compound, case, theory, remark, result
O vacancy with added NH near the interface of Al2SiO5 on GaN(0001), "0.8 Å deep in a-Al2SiO5 on Ga-face GaN (0001), interface 1", r²SCAN, one site in one model; a lower structure may be missing; not checked against measurements, binding energy (positive if bound) relative to a free NH radical (charge +2 before and after) 2.96 eV; binding energy (positive if bound) relative to a free NH radical (Fermi level at the VBM of GaN) 2.96 eV; binding energy (positive if bound) relative to a free NH radical (Fermi level at mid-gap of GaN) 4.23 eV
an O vacancy with added NH near the interface of amorphous HfO2 on amorphous In2O3, 0.0 Å into the amorphous HfO2 from interface 1, HISS, one site in one model; a lower state of another sort isn't counted; a lower structure may be missing; the passivant doesn't stay bonded at the defect; the defect moves or rebonds away from this site; includes a wider rearrangement of the stack; its depth differs with its charge; not checked against measurements, binding energy (positive if bound) relative to a free NH radical (Fermi level at the VBM of amorphous In2O3) 9.68 eV
NH-decorated O vacancy near the interface of amorphous Al2O3 on a MoS2 monolayer, 1.5 angstroms inside the Al2O3 (amorphous) from interface 1, HISS, one site in one model; not checked against measurements, binding energy (positive if bound) relative to a free NH radical (charge +1 before and after) 4.97 eV; binding energy (positive if bound) relative to a free NH radical (charge 0 before and after) 7.08 eV
an As vacancy with added NH near the interface of Al2O3 on As-terminated In0.5Ga0.5As(001), "1.1 Å into the In0.5Ga0.5As from interface 1, the upper As-terminated (001) face of In0.5Ga0.5As against Al2O3", r²SCAN, one site in one model; not checked against measurements, binding energy (positive if bound) relative to a free NH radical (charge +1 before and after) 5.11 eV; binding energy (positive if bound) relative to a free NH radical (Fermi level at the VBM of In0.5Ga0.5As) 5.11 eV; binding energy (positive if bound) relative to a free NH radical (Fermi level at mid-gap of In0.5Ga0.5As) 5.11 eV; binding energy (positive if bound) relative to a free NH radical (Fermi level at the CBM of In0.5Ga0.5As) 5.11 eV
NH-decorated S vacancy near the interface of amorphous SiO2 on a MoS2 monolayer, d = 1.5 Å from interface 1 into ML MoS2, r2SCAN+rVV10, one site in one model; not checked against measurements, binding energy (positive if bound) relative to a free NH radical (charge 0 before and after) 6.40 eV; binding energy (positive if bound) relative to a free NH radical (Fermi level at the VBM of monolayer MoS2) 6.40 eV; binding energy (positive if bound) relative to a free NH radical (Fermi level at mid-gap of monolayer MoS2) 6.40 eV
regular Si-Si bond with added NH near the interface of SiO2 on relaxed Si0.25Ge0.75(001), 0.7 Å from interface 2 on the Si0.25Ge0.75 side, HSE06, one site in one model; a lower structure may be missing; not checked against measurements, binding energy (positive if bound) relative to a free NH radical (charge 0 before and after) 4.71 eV; binding energy (positive if bound) relative to a free NH radical (Fermi level at the VBM of Si0.25Ge0.75) 4.71 eV; binding energy (positive if bound) relative to a free NH radical (Fermi level at mid-gap of Si0.25Ge0.75) 4.71 eV; binding energy (positive if bound) relative to a free NH radical (Fermi level at the CBM of Si0.25Ge0.75) 4.71 eV